DFT results

Compound & Symmetry & Method & Remark & net magnetization [Bohr magnetons per atom] \\
\hline
orthorhombic Yb2Al3Si3 & Amm2, orthorhombic & r2SCAN & - & 0.00 \\
monoclinic TaSeBr & C2/m, monoclinic & r2SCAN & - & 0.00 \\
lepidocrocite (FeO2H) & Cmcm, orthorhombic & r2SCAN & - & 0.00 \\
tetragonal YZnAsO & P4/nmm, tetragonal & r2SCAN+rVV10 & - & 0.00 \\
rhombohedral BaCo3O6 & R-3, rhombohedral & r2SCAN+U & - & 0.00 \\
tetragonal TiClF3 & I4/m, tetragonal & r2SCAN+rVV10 & - & 0.00 \\
rhombohedral CaBiCl2 & R-3m, rhombohedral & r2SCAN+rVV10 & - & 0.00 \\
PbTh2O5 & C2/m & r2SCAN+rVV10 & - & 0.00 \\
tetragonal FeSn2 & I4/mcm, tetragonal & r2SCAN & - & 0.00 \\
orthorhombic BaSm2CoO5 & Immm, orthorhombic & PBE & 4f moments left out & 0.00 \\
monoclinic BaV(PO4)2 & C2/m, monoclinic & r2SCAN+U & - & 0.00 \\
orthorhombic Bi2O2Se & Pnma, orthorhombic & r2SCAN+rVV10 & - & 0.00 \\
tetragonal Li2EuAs2 & I4/mmm, tetragonal & r2SCAN & - & 1.39 \\
CoO2 & Cmcm & r2SCAN+U & - & 0.00 \\
hexagonal BaSrO2 & P63/mmc, hexagonal & HSEsol & - & 0.00 \\
Cs2Te2 & Pbam & r2SCAN+rVV10 & - & 0.00 \\
tetragonal Na4Fe2BeAs4 & I-42m, tetragonal & r2SCAN+rVV10 & - & 0.00 \\
LiBSe2 & I-42d & r2SCAN & - & 0.00 \\
Cs2NbPb2Sn3 & Cmcm & r2SCAN & - & 0.00 \\
trigonal Mn3(CO3)2Br2 & P-3, trigonal & PBE & - & 0.38 \\
CsPbClF2 & P4/mbm & r2SCAN+rVV10 & - & 0.00 \\
trigonal HgCdOCl2 & P3m1, trigonal & rev-vdW-DF2 & - & 0.00 \\
trigonal Hg3SbF6 & P-31m, trigonal & r2SCAN+rVV10 & - & 0.00 \\
monoclinic FeVO4 & P21/c, monoclinic & r2SCAN+U & - & 0.00 \\
tetragonal Co2SiSe4 & I-4, tetragonal & r2SCAN+rVV10 & - & 0.00 \\
tetragonal Rb4LiCl5 & I4/m, tetragonal & r2SCAN+rVV10 & - & 0.00 \\
orthorhombic LiLuO2 & Pnma, orthorhombic & HSE06 & - & 0.00 \\
hexagonal Zr2Re3Os & P63/mmc, hexagonal & PBE & - & 0.00 \\
rhombohedral Cs3NaRuH6 & R-3m, rhombohedral & r2SCAN & - & 0.00 \\
tetragonal CsRbAu2 & P4/mmm, tetragonal & r2SCAN+rVV10 & - & 0.00 \\
orthorhombic PuSc4 & Amm2, orthorhombic & PBE & - & 0.00 \\
trigonal Zn2MnO3 & P31m, trigonal & r2SCAN+U & - & 0.00 \\